Computed values

## SrAg2GeSe2S2 (C2)
r²SCAN results
formation energy relative to the convex hull: 7 meV per atom
cohesive energy: 3.63 eV/atom
theoretical density: 5.13 g/cm3

## TiVB4 (Immm)
r²SCAN results
remark: metallic, and in good metals electrons carry most of the heat
electronic thermal conductivity κ_e at 300 K estimated using the Wiedemann-Franz law: 98 W/m-K
bulk/shear modulus ratio: 1.05
speed of sound (longitudinal): 11.4 km/s
shear sound velocity: 7.37 km/s
mean sound speed: 8.09 km/s
T_Debye: 1198 K
lower limit of lattice thermal conductivity: 3.6 W/m-K